First-principles data

When Ti3VC3N (Pm-3m) is calculated with DFT (r2SCAN), the density is 5.28 g/cm³, the energy above competing phases is 25 meV/atom, the cohesive energy is 6.93 eV/atom and the states at Fermi level is 0.35 per eV per atom. We ran DFT (r2SCAN) on Co6O7(OH)5 (P2_1/m) and found that its density is 5.35 g/cm³, its energy above competing phases is -7 meV/atom and its cohesive energy is 4.45 eV/atom. We ran r2SCAN+rVV10 on La23CmCu24Bi32 (I-4) and found that its density is 9.63 g/cm³ and its cohesive energy is 4.30 eV/atom. We ran DFT (r2SCAN) on Bi9Sc6Ga8IrO36 (P2) and found that its formation energy is -2.1 eV per atom. When Mn2Co2NiGeSb (Pmn2_1) is calculated with DFT (r2SCAN), the largest atomic moment is 3.70 μB, the magnetisation is 1.11 T, the size of the spin polarisation at Fermi level is 38 % and the lead of parallel spins over the best other order is 15 meV per magnetic atom. When Mn4Ir6Ga3 (I4/mmm) is calculated with DFT (r2SCAN), the volume is 14 Å³ per atom. When GeAs2O7 (P-1) is calculated with r2SCAN+rVV10, the shear modulus is 40 GPa and the Young's modulus is 102 GPa. We ran DFT (r2SCAN) on a (3-2-12)-oriented NaLu6Pt7 surface (R-3) and found that its work function is 3.5 eV. We ran DFT (r2SCAN) on ZnGa2SiN4 (Pmn2_1) and found that its density is 5.55 g/cm³, its energy above competing phases is 1 meV/atom and its cohesive energy is 4.68 eV/atom. We ran DFT (r2SCAN) on a neutral vacancy on the O sublattice (V_O) in ferroelectric BaAl2O4 and found that its change of the net moment by a vacancy is 0.00 μB. We ran r2SCAN+rVV10 on LiSr4BiTe3 (Pnma) and found that its volume is 35 Å³ per atom. When Ta13O33 (P2/m) is calculated with DFT (r2SCAN), the bulk modulus is 203 GPa. When SrSnAs2 (I4/mcm) is calculated with r2SCAN+rVV10, the density is 5.72 g/cm³, the energy above competing phases is 25 meV/atom and the cohesive energy is 3.63 eV/atom. When Y4ScPt3 (I4/mcm) is calculated with DFT (r2SCAN), the bulk modulus is 89 GPa. When the (100) surface of As2Se2S (Pnma) is calculated with r2SCAN+D4, the ionization potential is 5.4 eV. We ran DFT (r2SCAN) on the (111) surface of Mg3Pd20Si6 (Fm-3m) (remark: on (111), next to Pd) and found that its barrier to splitting adsorbed H2 in r2SCAN is 0.30 eV, its transition-state energy for splitting H2 in r2SCAN is -0.02 eV and its energy of H2's fragments side by side in r2SCAN is -0.71 eV. We ran DFT (r2SCAN) on Rb2TiO3 (Cmcm) and found that its electronic permittivity by r2SCAN is 3.22. When HfPt4 (I4/m) is calculated with DFT (r2SCAN), the formation energy is -0.8 eV per atom. When HfTa2C3 (Immm) is calculated with RPBE, the adsorption energy of H by RPBE is 0.32 eV. We ran DD-r2SCANH with spin-orbit coupling on Hg3Zn3Se4S2 (P-42_1m) and found that its calculated band gap is 1.6 eV. We ran r2SCAN+rVV10 on Pd2Ta5Mo2N6 (R3m) and found that its formation energy is -1.0 eV per atom. When CsSc3Pt2Sn (I4/mmm) is calculated with DFT (r2SCAN), the volume is 26 Å³ per atom. We ran r2SCAN+rVV10 on Hg2Cd9 (P-6m2) and found that its mean surface energy of the equilibrium shape is 0.58 J/m², its share of the equilibrium shape on its main form of face is 40 %, its flatness of the equilibrium shape is 1.25, its elongation of the equilibrium shape is 1, its sphericity of the equilibrium shape is 0.90 and its formation energy of a 5 nm particle is 0.118 eV per atom. When a (010)-oriented ScBO3 surface (C2/c) is calculated with DFT (r2SCAN), the surface energy is 0.8 J/m². When ZrNbTe4 (P2/m) is calculated with r2SCAN+D4, the exfoliation energy is 18.5 meV/Å² and the exfoliation energy without the dispersion term is 6.9 meV/Å². When Ag2BeSiS4 (I-4) is calculated with DFT (r2SCAN), the density is 4.14 g/cm³ and the cohesive energy is 3.91 eV/atom. We ran r2SCAN+U on Ca7Cu16NiO32 (P2) and found that its density is 5.15 g/cm³ and its energy above competing phases is 22 meV/atom. We ran LDA against the same mixture relaxed again on Hf5Ti2N8 (Immm) (compare: mixture) and found that its energy in LDA above the mixture of its competing phases is 24 meV per atom. We ran DFT (r2SCAN) on Sc9Sb3N8 (P3m1) and found that its net magnetic moment is 0.0 μB per atom. We ran DFT (r2SCAN) on Zr2NiSi4SbTe (P4/nmm) and found that its volume is 19 Å³ per atom. When RhCu2Be3 (P4/mmm) is calculated with DFT (r2SCAN), the bulk modulus is 169 GPa. We ran RPBE on a (3-2-12)-oriented Ti6TaC7 surface (R-3) (slab: large) and found that its adsorption energy of H by RPBE is -0.28 eV.